r2SCAN+rVV10 gives a Nb2MnSi2(100) slab (space group P4/mbm, No. 127) (slab thickness = 9.5 Å) (remark: not the ground state; doubtful) a total magnetic moment per atom of 0.61 μB per atom. PBEsol predicts that a Ta3AsP2(11-20) slab (space group P-6m2, No. 187) (slab thickness = 5.0 Å) has a surface formation energy of 2.44 J/m². r²SCAN predicts that a (0001) surface slab of HfPd3 (ca. 12 Å thick, outermost palladium exchanged for silver) has a work function φ of 4.80 eV. HSE12s gives a CaZnAs(010) slab (space group C2/m, No. 12) (slab thickness = 10.5 Å) an electron affinity χ of 2.77 eV. r²SCAN predicts that Mg3Mn2SnBr18 (space group P-1, No. 2) has a hole effective mass mh* harmonically averaged over directions of 0.763 m_e, a maximum site-projected spin moment of 3.342 μ_B and an excess enthalpy over a mechanical mixture of R-3 MgSnBr6 and R-3 MgMnBr6 of 4.170 meV per atom. LDA (VWN) gives MgIrAgIn (space group F-43m, No. 216) a calculated band gap of 0.00 eV. r²SCAN gives BaIrNiCu (space group R3m, No. 160) a D(E) averaged from about 0.4 eV below to about 0.4 eV above EF of 0.734 states/eV per atom. r²SCAN predicts that substitutional nitrogen on the carbon site (NC) (site 5 of 6) in Ta2TiSi3C6 (space group P3m1, No. 156) (1 in every 18 substituted) has a D(E) averaged from about 0.4 eV below to about 0.4 eV above EF of 0.286 states/eV per atom. r²SCAN gives substitutional nitrogen on the sulfur site (NS) (site 1 of 3) in Pb5CdS3Se3 (space group Pmm2, No. 25) (1 in every 6 substituted) a length of lattice vector a of 4.135 Å, a b of 5.948 Å, a lattice constant c of 12.76 Å, a ⟨dNN⟩ (dopant site, 6-fold coordination) of 2.703 Å and a lattice volume change on a per-atom basis of -2.938 %. r²SCAN gives a neutral rhodium-on-ruthenium antisite (RhRu) in RuRh2Co (space group P4/mmm, No. 123) (32-atom simulation cell, with respect to the elemental phases) a ΔEf of -0.06 eV. r²SCAN gives a ZrPdIn2(110) slab (space group P4/mmm, No. 123) (slab thickness = 6.8 Å) (remark: doubtful) a D(E) averaged from about 0.2 eV below to about 0.2 eV above EF of 0.688 states/eV per atom. r²SCAN predicts that Ti2Si3C5 (space group Imm2) has a length of lattice vector a of 3.152 Å, a b of 16.33 Å and a lattice constant c of 4.431 Å.